DFT results

1. W7Ag in C2/m: GGA-PBEsol ΔHf 0.29 eV/atom
2. monoclinic Sc2InAl3N6 in #6: SevenNet-l3i5 (machine-learned potential) ΔHf -1.12 eV/atom
3. monoclinic Cd2Si2Bi3Sb in #5: PBEsol+D3(BJ) ΔHf 0.27 eV/atom
4. TiMnRhSi in F-43m: RPA@r2SCAN ΔHf -0.73 eV/atom
5. In3GaBi4 in P-43m: HSE (remark: doubtful: it includes the strain energy of another functional's geometry) ΔHf -0.05 eV/atom
6. rhombohedral Sr2AuP in #166: r²SCAN ΔHf -1.04 eV/atom
7. CsCaBN2 in I-4m2: MS2 (remark: doubtful: it includes the strain energy of another functional's geometry) ΔHf -0.42 eV/atom
8. trigonal Hf2TiSnC4 in #156: optB88-vdW ΔHf -0.16 eV/atom
9. tetragonal Pt3CuAl2 in #123: GGA-PBEsol ΔHf -0.77 eV/atom
10. orthorhombic Li3CoO4 in #65: LAK (remark: not the ground state; doubtful: it includes the strain energy of another functional's geometry) ΔHf -1.73 eV/atom
11. orthorhombic Ni5Si in #65: HSE (remark: doubtful) ΔHf -0.29 eV/atom
12. CsKAuBi in Ama2: GGA-PBEsol ΔHf -0.39 eV/atom